DFT results

## PtPd<sub>14</sub>Fe (Amm2, no. 38)
r²SCAN results
electrons per atom (filled shells, Fe 3d): 6.3
band centre from the Fermi level (filled shells, Fe 3d): -4.07 eV
electrons per atom (filled shells, Pd 4d): 9.3
band centre from the Fermi level (filled shells, Pd 4d): -2.64 eV
electrons per atom (filled shells, Pt 5d): 9.0
band centre from the Fermi level (filled shells, Pt 5d): -3.21 eV

## MnNi<sub>2</sub>S<sub>4</sub> (Imma, no. 74)
r²SCAN results
electrons per atom (filled shells, Ni 3d): 8.6
band centre from the Fermi level (filled shells, Ni 3d): -2.65 eV
electrons per atom (filled shells, Mn 3d): 5.3
band centre from the Fermi level (filled shells, Mn 3d): -3.74 eV
electrons per atom (filled shells, S 3p): 4.7
band centre from the Fermi level (filled shells, S 3p): -4.19 eV

## In5Sn4Bi2 (C2/m)
r²SCAN results
electrons per atom (filled shells, In 5s): 1.3
band centre from the Fermi level (filled shells, In 5s): -4.67 eV
electrons per atom (filled shells, In 5p): 1.7
band centre from the Fermi level (filled shells, In 5p): -3.62 eV
electrons per atom (filled shells, Sn 5s): 1.6
band centre from the Fermi level (filled shells, Sn 5s): -6.59 eV

## Ti<sub>4</sub>MgLa<sub>3</sub>O<sub>12</sub> (P1, no. 1)
r2SCAN+U results
electrons per atom (filled shells, O 2p): 4.9
band centre from the valence band top (filled shells, O 2p): -4.90 eV

## YSc3(BO3)4 (P-1)
r²SCAN results
electrons per atom (filled shells, O 2p): 4.9
band centre from the valence band top (filled shells, O 2p): -2.57 eV

## Cr2MnCo5 (I4/mmm)
r²SCAN results
electrons per atom (filled shells, Cr 3d): 5.1
band centre from the Fermi level (filled shells, Cr 3d): -2.23 eV
electrons per atom (filled shells, Mn 3d): 5.8
band centre from the Fermi level (filled shells, Mn 3d): -2.39 eV
electrons per atom (filled shells, Co 3d): 7.7
band centre from the Fermi level (filled shells, Co 3d): -2.70 eV

## RaIF (P4/nmm, no. 129)
r2SCAN+rVV10 results
electrons per atom (filled shells, I 5p): 5.7
band centre from the valence band top (filled shells, I 5p): -0.83 eV
electrons per atom (filled shells, F 2p): 5.8
band centre from the valence band top (filled shells, F 2p): -3.33 eV

## InP<sub>4</sub>N<sub>7</sub> (Pmn2<sub>1</sub>, no. 31)
r²SCAN results
electrons per atom (filled shells, In 5s): 1.9
band centre from the valence band top (filled shells, In 5s): -1.72 eV
electrons per atom (filled shells, In 5p): 0.6
band centre from the valence band top (filled shells, In 5p): -3.81 eV
electrons per atom (filled shells, P 3p): 1.4
band centre from the valence band top (filled shells, P 3p): -8.13 eV

## Pd2AuSb (Fm-3m)
r²SCAN results
electrons per atom (filled shells, Pd 4d): 9.4
band centre from the Fermi level (filled shells, Pd 4d): -2.98 eV
electrons per atom (filled shells, Au 5d): 9.7
band centre from the Fermi level (filled shells, Au 5d): -4.41 eV
electrons per atom (filled shells, Sb 5s): 1.7
band centre from the Fermi level (filled shells, Sb 5s): -9.70 eV

## AlZr<sub>2</sub>Hf (P4/mmm, no. 123)
r²SCAN results
electrons per atom (filled shells, Hf 5d): 3.0
band centre from the Fermi level (filled shells, Hf 5d): -1.59 eV
electrons per atom (filled shells, Zr 4d): 3.2
band centre from the Fermi level (filled shells, Zr 4d): -1.59 eV
electrons per atom (filled shells, Al 3p): 2.4
band centre from the Fermi level (filled shells, Al 3p): -2.38 eV

## Ag<sub>2</sub>MgSr<sub>8</sub> (C2/m, no. 12)
r²SCAN results
electrons per atom (filled shells, Ag 4d): 9.9
band centre from the Fermi level (filled shells, Ag 4d): -4.96 eV

## SnFeY<sub>4</sub> (P-1, no. 2)
r²SCAN results
electrons per atom (filled shells, Sn 5p): 3.3
band centre from the Fermi level (filled shells, Sn 5p): -2.14 eV